Simulation summary

InSb3SeSTe4 (space group No. 6) | r2SCAN+D3(BJ) | volume: 30.2 Å³/atom
hafnium titanate (space group No. 109) | PBE0 | volume: 11.4 Å³/atom